Calculated properties

compound; symmetry; functional; remark; formation enthalpy [eV per atom]
LiInSe₂; R-3m; OFR2; doubtful: it includes the strain energy of another functional's geometry; -0.9